Calculations on the reaction Si-O + H2 → Si-H + H-O of one molecule with one Si-O bond in borophosphosilicate glass (Si28B6P4O75, B:P:Si = 3:2:14) (at the bond site of the lowest-energy saddle point identified) with r²SCAN+rVV10 (remark: barely checked against measurements; the glass is a bond-switching model; probably about 0.2 eV too low, to judge by coupled cluster on molecules; a higher saddle may lie on the way) yield an activation energy relative to the molecule's lowest-energy state next to the bond of 1.53 eV.
Calculations on the reaction SiHCl(g) + H* → SiH2Cl* (insertion in a surface bond) at a surface Si atom on hydrogen-passivated silicon (110) surface (cell cross-section 1.25 nm² parallel to the surface) with ωB97M-V//r²SCAN+rVV10 (remark: not checked against measurements) yield an activation energy from the adsorbed state of 0.26 eV, a relative energy of the transition state (zero = separated reactants) of -0.28 eV and an activation energy for the back reaction of 1.92 eV.
Calculations on the reaction C4H11O3Si* + H* → Si(nBu)(OH)3 at a full inhibitor layer of butyltrihydroxysilane (bound by Si(nBu)(OH)3 + OH* → SiC4H11O3* + H2O; 3.6 per nm²) on a-Al2O3 slab with 7.2 surface OH per nm² (cell footprint 1.11 nm²) with r²SCAN+rVV10 (remark: this method missed its lab check on layers' densities and losses; one patch of a glass that a learned potential made; the slab has a lower form) yield an activation barrier of 0.95 eV, an E_rxn, adsorbed final state of 0.78 eV, an energy of reaction to the separated products of 2.72 eV and a desorption energy of the gaseous by-product of 1.95 eV.
With r²SCAN on r²SCAN+rVV10 geometries, we obtain for the reaction Si-N + H2 → Si-H + H-N of one molecule with one Si-N bond in glassy Si3N4 (at the bond site of the lowest-energy saddle point identified) (remark: barely checked against measurements; a learned potential made the glass; probably about 0.2 eV too low, to judge by coupled cluster on molecules) an activation energy relative to the molecule's lowest-energy state next to the bond of 0.64 eV.